DFT results

compound; space group; system; method; remark; result
β-Si3N4; P63/m; antisite Si on the N sublattice paired with a Mg atom occupying a Si lattice site, at the N site with 3 Si neighbors (average distance 1.74 Å), spin moment 1 μB in the +2 charge state and 0 μB in the +1 charge state, with the +1 charge state in a metastable structure; DFT (r2SCAN); "it has rearranged away from the named sites; a lower electronic state was found; such energies were too low in their lab check"; "vertical transition energy for radiative electron capture, initial charge state +2 1.47 eV; vertical electron photoionization energy of the defect in charge state +1 3.29 eV; vertical PL energy, valence band hole captured by the defect at q = +1 1.70 eV; vertical optical transition energy for hole ionization at q = +2 3.52 eV"
hydroxyl-terminated α-Al2O3(0001) (15.3 μ-OH/nm²); -; "band of the symmetric C-H stretch of CH3 bonded to C (mixed with the antisymmetric C-H stretch of CH2 bonded to two C; one mode per cell) at the reacting site after the step O-H* + Ru(EtCp)2 → O-Ru(EtCp)* + EtCpH, computational cell 1.4 nm² in area"; rev-vdW-DF2; the product may have lower forms; average length of the stretching bonds 1.103 Å